Simulation summary

sulfur substituted for silicon at the (101) twin boundary in C54-structured TiSi2 (1 solute atom per 0.80 nm², axes chosen with a < b < c) was studied in r2SCAN (remark: not checked against measurements), where its segregation energy from a substitutional site in bulk TiSi2 (negative if bound) (most stable site) equals 0.17 eV.